First-principles data

crystal  space group  experiment  theory  result
BaCaLuSn₂Se  Pmmn  -  r2SCAN+rVV10  D_calc 6.18 g cm⁻³; signed distance to the hull of all other phases (positive above) 86 meV per atom; energy of cohesion 4.34 eV/atom; DOS(E_F) 0.42 per eV per atom
rock-salt zirconium monophosphide  -  density 5.43 g/cm³ (α, X-ray)  r2SCAN+rVV10  D_calc 5.52 g cm⁻³; signed distance to the hull of all other phases (positive above) 43 meV per atom; energy of cohesion 6.29 eV/atom; DOS(E_F) 0.45 per eV per atom
MnGaGe  P4/nmm  -  r2SCAN meta-GGA  D_calc 6.75 g cm⁻³; signed distance to the hull of all other phases (positive above) 41 meV per atom; energy of cohesion 3.43 eV/atom; DOS(E_F) 0.43 per eV per atom
ordered Cs₀.₅Rb₀.₅SnI₂.₅Br₀.₅  Pmc2₁  -  r2SCAN+rVV10  D_calc 4.50 g cm⁻³; energy of cohesion 2.81 eV/atom
Ta₅Cu₃  I4/mcm  -  r2SCAN meta-GGA  D_calc 14.41 g cm⁻³; energy of cohesion 6.26 eV/atom; DOS(E_F) 0.948 per eV per atom
BaLa₅AlSnN₂  P4/mmm  -  r2SCAN meta-GGA  D_calc 6.04 g cm⁻³; signed distance to the hull of all other phases (positive above) 77 meV per atom; energy of cohesion 4.73 eV/atom; DOS(E_F) 0.45 per eV per atom
Zr₄NiPd₁₁  Amm2  -  r2SCAN meta-GGA  D_calc 10.50 g cm⁻³; signed distance to the hull of all other phases (positive above) 14 meV per atom; energy of cohesion 5.33 eV/atom; DOS(E_F) 0.19 per eV per atom
PdPt₂Ag₁₂Au₂₁  P-3m1  -  r2SCAN meta-GGA  D_calc 15.92 g cm⁻³; signed distance to the hull of all other phases (positive above) 27 meV per atom; energy of cohesion 3.43 eV/atom; DOS(E_F) 0.28 per eV per atom